When the initial uptake of tris(acetylacetonato)ruthenium with no inhibitor on clean ruthenium (0001) versus OH-terminated amorphous TiO2 (4.1 OH/nm²) (precursor at 10 Pa) is calculated with transition-state theory on optB88-vdW//r²SCAN+rVV10 (no better than guessing on published processes) (remark: r2SCAN+rVV10 missed its lab check on sticking probabilities; first steps on ideal surfaces, not a film's selectivity; one patch of a glass that a learned potential made; this approach missed its lab check on selectivity; uptake on Ru(0001) may be too high; uptake on TiO2 may be too high), the log10 of the ratio of the uptake rate on Ru(0001) to that on TiO2 at 250 °C is 4.5 and the log10 of the ratio of the uptake rate on Ru(0001) to that on TiO2 at 350 °C is 5.1.